First-principles data

- intermetallic CuZr (space group Pm-3m, no. 221), +0.8% [110] uniaxial strain: GGA-PBE mean atomic volume 17.5 Å^3/atom
- Fe3Co4Ni5 (space group Pmmm): MACE-MPA-0 (machine-learned potential) mean atomic volume 11.2 Å^3/atom
- Si2CGe (space group P3m1): GGA-PBE mean atomic volume 16.0 Å^3/atom
- InAuO (indium gold oxide) (space group Cmme, no. 67): MACE-MPA-0 (machine-learned potential) mean atomic volume 21.6 Å^3/atom
- intermetallic Co3Pd2Ni3 (space group Pm, no. 6), biaxial ε∥ = -2%, (001) plane: GGA-PBE mean atomic volume 11.9 Å^3/atom
- CsYZr2O6 (cesium yttrium zirconium oxide) (space group P4/mmm, no. 123): PET-OMat-S (machine-learned potential) mean atomic volume 14.4 Å^3/atom
- As2 Cd3 Cs2 Se1 (space group P6/mmm, no. 191): PET-OMat-S+D3(BJ) (machine-learned potential) mean atomic volume 62.1 Å^3/atom
- intermetallic TiTaAl4 (space group Amm2, no. 38): PET-MAD-S 1.6 (machine-learned potential) mean atomic volume 15.7 Å^3/atom